Computed values

* Fe2AlSi (Fm-3m): r2SCAN meta-GGA bulk modulus B 241 GPa
* AlO$_{6}$TiV$_{2}$ (R3): r2SCAN+U bulk modulus B 219 GPa
* AlDyPt (Pnma): r2SCAN meta-GGA bulk modulus B 124 GPa
* N$_{4}$TaZr$_{4}$ (I4/m): r2SCAN meta-GGA bulk modulus B 244 GPa
* NO$_{5}$Sc$_{5}$ (C2/m): r2SCAN meta-GGA bulk modulus B 180 GPa
* LiN$_{2}$U (I4$_{1}$/amd): r2SCAN meta-GGA bulk modulus B 162 GPa
* CsHoSe$_{3}$Zn (Cmcm): r2SCAN+rVV10 bulk modulus B 30 GPa
* Mo$_{5}$VW$_{2}$ (I4/mmm): r2SCAN meta-GGA bulk modulus B 277 GPa
* CuSi$_{3}$Y$_{3}$ (C2/m): r2SCAN meta-GGA bulk modulus B 96 GPa
* Ti6PdC4 (Cmcm): r2SCAN meta-GGA bulk modulus B 206 GPa
* BiRh$_{4}$Sb$_{12}$ (Im-3): r2SCAN meta-GGA bulk modulus B 96 GPa
* FeO$_{6}$Sn$_{2}$Zn (P1): r2SCAN+U bulk modulus B 161 GPa
* NiSnSr (C2/m): r2SCAN meta-GGA bulk modulus B 41 GPa
* In$_{3}$ZnZr$_{2}$ (Cmmm): r2SCAN meta-GGA bulk modulus B 95 GPa
* La4Cu2O (I4/mmm): r2SCAN meta-GGA bulk modulus B 63 GPa
* Cu$_{2}$La$_{8}$Rh (C2/m): r2SCAN meta-GGA bulk modulus B 41 GPa